formula, system, method, remark, quadrupole coupling C_Q of ²H [MHz], field-gradient asymmetry η
amorphous In-Ga-Zn oxide (In:Ga:Zn = 1:4:1), "H atom (neighbours Zn at 1.78 Å (which has 3 O), In at 1.87 Å (5 O); nearest O at 2.52 and 2.56 Å) at interstitial H (charge -1; as H on metal; nearest metals Zn at 1.8 Å, In at 1.9 Å, Ga at 2.9 Å, Zn at 2.9 Å and In at 3.1 Å)", HSE06 on r2SCAN geometries, "such values missed their lab check, which had only other elements; a learned potential made the glass; usually not the lowest form at this charge; the sign means little, as η is near 1", 0.038, 0.92
amorphous In-Zn oxide (In:Zn = 1:2), "H atom (of a hydroxyl; nearest O at 1.000 and 1.74 Å; its O has Zn at 1.92 Å (which has 4 O), Zn at 2.04 Å (4 O), In at 2.35 Å (6 O)) at interstitial H (charge -1; as a hydroxyl; nearest metals Zn at 2.3 Å, Zn at 2.4 Å, In at 2.8 Å, Zn at 3.0 Å and In at 3.0 Å)", LAK on r2SCAN geometries, "such values missed their lab check, which had only other elements; a learned potential made the glass; it may ionize in a larger cell; metals trap two of the electrons, and in HSE06 such forms are almost never as stable as charge +1", 0.193, 0.07
amorphous In-Ga-Zn oxide (In:Ga:Zn = 3:2:1), "H atom (of a hydroxyl; nearest O at 1.008 and 1.63 Å; its O has Ga at 1.99 Å (which has 5 O), In at 2.25 Å (6 O), In at 2.28 Å (6 O)) at interstitial H (charge +1; as a hydroxyl; nearest metals In at 2.6 Å, In at 2.6 Å, Ga at 2.6 Å, Ga at 2.7 Å and In at 3.0 Å)", r2SCAN, "such values missed their lab check, which had only other elements; a learned potential made the glass", 0.179, 0.07
amorphous InZnO_x (In/Zn = 1/5), "H atom (of a hydroxyl; nearest O at 1.032 and 1.47 Å; its O has Zn at 1.97 Å (which has 4 O), Zn at 2.01 Å (4 O), Zn at 2.02 Å (4 O)) at interstitial H (charge +1; as a hydroxyl; nearest metals Zn at 2.3 Å, Zn at 2.3 Å, Zn at 2.6 Å, Zn at 2.6 Å and Zn at 2.7 Å)", LAK on r2SCAN geometries, "such values missed their lab check, which had only other elements; a learned potential made the glass", 0.123, 0.12
amorphous InZnO_x (In/Zn = 1/1), "H atom (neighbours In at 1.83 Å (which has 5 O), In at 1.85 Å (5 O); nearest O at 2.37 and 2.57 Å) at interstitial H (charge -1; as H on metal; nearest metals In at 1.8 Å, In at 1.9 Å, Zn at 2.9 Å, Zn at 3.0 Å and Zn at 3.2 Å)", HSE06 on r2SCAN geometries, "such values missed their lab check, which had only other elements; a learned potential made the glass; usually not the lowest form at this charge", 0.082, 0.07
amorphous In-Ga-Zn-O (In:Ga:Zn = 2:3:1), "H atom (neighbours Ga at 1.58 Å (which has 3 O), Ga at 2.10 Å (4 O); nearest O at 2.48 and 2.59 Å) at an O vacancy holding one H (charge +1; as H on metal; the missing O was bonded to 2 Ga and 1 Zn; nearest metals Ga at 1.7 Å, Zn at 2.2 Å, Ga at 2.2 Å, Zn at 2.8 Å and Ga at 3.2 Å)", LAK on r2SCAN geometries, "such values missed their lab check, which had only other elements; a learned potential made the glass; includes a lasting rearrangement of the glass", 0.085, 0.10
amorphous In-Ga-Zn-O (In:Ga:Zn = 3:1:1), "H atom (neighbours In at 1.84 Å (which has 5 O), In at 1.97 Å (5 O), In at 2.38 Å (5 O); nearest O at 2.35 and 2.51 Å) at an O vacancy with one H 3.6 Å away (charge -1; as H on metal; the missing O was bonded to 3 In; the metals nearest to the vacant site are Ga at 1.7 Å, In at 1.7 Å, In at 2.3 Å, In at 3.1 Å and In at 3.1 Å)", r2SCAN, "such values missed their lab check, which had only other elements; a learned potential made the glass; it may ionize in a larger cell; metals trap two of the electrons, and in HSE06 such forms are almost never as stable as charge +1", 0.045, 0.75
amorphous In-Zn oxide (In:Zn = 2:1), "H atom (of a hydroxyl; nearest O at 0.976 and 1.81 Å; its O has Zn at 1.91 Å (which has 4 O), In at 2.30 Å (6 O)) at interstitial H (charge +1; as a hydroxyl; nearest metals Zn at 2.4 Å, In at 2.6 Å, In at 2.8 Å, In at 2.9 Å and In at 3.0 Å)", r2SCAN, "such values missed their lab check, which had only other elements; a learned potential made the glass; the structure isn't a minimum in HSE06", 0.254, 0.09
amorphous GaZnO_x (Ga/Zn = 1/1), "H atom (neighbours Ga at 1.57 Å (which has 3 O), Ga at 1.85 Å (3 O); nearest O at 2.51 and 2.72 Å; H at 2.08 Å) at an O vacancy holding two H (charge 0; as two H on metals; the missing O was bonded to 2 Ga and 1 Zn; nearest metals Ga at 1.7 Å, Ga at 2.0 Å, Zn at 2.4 Å, Zn at 3.0 Å and Zn at 3.3 Å)", r2SCAN, "such values missed their lab check, which had only other elements; a learned potential made the glass", 0.101, 0.06
amorphous Ga2O3, "H atom (of a hydroxyl; nearest O at 0.979 and 1.84 Å; its O has Ga at 1.88 Å (which has 4 O), Ga at 1.93 Å (5 O)) at an O vacancy holding two H (charge +2; as one H on metal and a hydroxyl; the missing O was bonded to 3 Ga; nearest metals Ga at 1.9 Å, Ga at 2.3 Å, Ga at 2.5 Å, Ga at 2.7 Å and Ga at 2.9 Å)", HSE06 on r2SCAN geometries, "such values missed their lab check, which had only other elements; a learned potential made the glass", 0.249, 0.10
amorphous In-Ga-Zn-O (In:Ga:Zn = 1:2:1), "H atom (of a hydroxyl; nearest O at 0.964 and 1.92 Å; its O has Ga at 2.09 Å (which has 5 O), In at 2.13 Å (6 O), In at 2.48 Å (5 O)) at interstitial H (charge -1; as a hydroxyl; nearest metals Ga at 2.3 Å, Ga at 2.4 Å, In at 2.5 Å, Ga at 2.6 Å and In at 2.9 Å)", r2SCAN, "such values missed their lab check, which had only other elements; a learned potential made the glass; metals trap two of the electrons, and in HSE06 such forms are almost never as stable as charge +1; includes a lasting rearrangement of the glass", 0.296, 0.04
amorphous In-Ga-Zn-O (In:Ga:Zn = 1:1:2), "H atom (neighbours Ga at 1.63 Å (which has 3 O), Zn at 1.92 Å (3 O); nearest O at 2.82 and 2.86 Å) at an O vacancy holding one H (charge +1; as H on metal; the missing O was bonded to 2 Ga and 1 Zn; nearest metals Ga at 1.8 Å, Zn at 2.2 Å, Ga at 2.9 Å, Zn at 3.1 Å and Zn at 3.2 Å)", r2SCAN, "such values missed their lab check, which had only other elements; a learned potential made the glass; includes a lasting rearrangement of the glass", 0.072, 0.12